DFT results

Compound, Space group, System, Theory, Result
ordered Zr₀.₇₅Hf₀.₂₅O₂, "C2/c, No. 15", -, SevenNet-l3i5 (machine-learned potential), maximum phonon frequency at Γ (simulation cell) 689.8 cm^-1; relative energy vs. P4̄m2 ordering -1.336 meV/atom
MgAl₂HfO₆, "Pmma, No. 51", "Pmma configuration, 67% heteroatomic pairs", MACE-MPA-0 (machine-learned potential), maximum phonon frequency at Γ (simulation cell) 752.3 cm^-1; relative energy vs. Imm2 ordering 11.09 meV/atom